First-principles data

When tetragonal Mg2Tl3Cs2F9 (I4/mmm) is calculated with r²SCAN+rVV10, the magnetization M is 0.00 μ_B/atom.
We ran HSE06 hybrid DFT on tetragonal InKTe2 (I4/mcm) and found that its calculated smallest direct gap is 2.07 eV, its calculated energy gap including spin-orbit interaction is 1.64 eV, its density ρ is 4.79 g/cc and its E_hull (compound itself excluded from the hull) is -67 meV atom⁻¹.
When rhombohedral PtK2Br6 (R-3) is calculated with HSE06 hybrid DFT, the calculated smallest direct gap is 2.23 eV.
We ran r²SCAN+rVV10 on RbMn2AlO6 (R-3) and found that its calculated band gap Eg is 2.87 eV.
We ran r2SCAN meta-GGA on tetragonal Rh4EuSrP4 (P4/mmm) and found that its largest local moment is 6.67 μ_B, its saturation magnetisation μ_0M_s is 0.00 T, its abs((N_↑ − N_↓)/(N_↑ + N_↓)) at EF is 0.0 % and its energy gain of the FM state over the most stable alternative spin configuration is -2 meV per magnetic atom.
When monoclinic GdBO3 (P21/m) is calculated with a learned potential, harmonic, on a structure that the potential relaxed and DFT didn't, the lowest Γ-point optical phonon frequency from a machine-learned potential (negative if imaginary) is -84 cm⁻¹, the ω_max(Γ) (MLIP, no LO-TO splitting) is 1314 cm⁻¹, the minimum phonon frequency over cell-doubling q-points with a machine-learned interatomic potential (negative values denote imaginary frequencies) is -111 cm⁻¹, the most negative phonon frequency (MLIP, 0 if no imaginary modes) is -111 cm⁻¹ and the phonon ω_max (MLIP) is 1401 cm⁻¹.
When monoclinic Ta2Hf2Sr2O11 (P21/m) is calculated with HSE06 hybrid DFT, the magnetization M is 0.00 μ_B/atom.
When rhombohedral Nb4YN5 (R-3m) is calculated with HSE06 hybrid DFT, the calculated band gap Eg is 0.00 eV.
We ran DFT (PBE) on orthorhombic BeTiB (Cmcm) and found that its magnetization M is 0.00 μ_B/atom.
We ran diffusion Monte Carlo on cohesion (with LDA's fixed nodes) on orthorhombic ScYO3 (Pnma) and found that its E_coh (DMC) is 7.22 eV per atom.
We ran DFT (PBE) on orthorhombic Gd4N2S3 (Pnnm) and found that its magnetization M is 0.00 μ_B/atom.
When CaSb2 (P21/m) is calculated with r²SCAN+rVV10, the cell volume per atom is 28.7 A^3/atom.